DFT-HSE06 run on As2TeSe2 (C2/m, monoclinic), Se vacancy defect, on the 4i (0.14, 0, 0.97) site (remark: further charges may be stable) finished: charge-state transition level (0/2+) referenced to the VBM = 0.57 eV, charge-state transition level (0/2+) under the CBM = 0.43 eV
DD-RSH-CAM run on chalcopyrite CuAlTe2, vanadium at the Cu position finished: charge-state transition level (0/1+) referenced to the VBM = 1.79 eV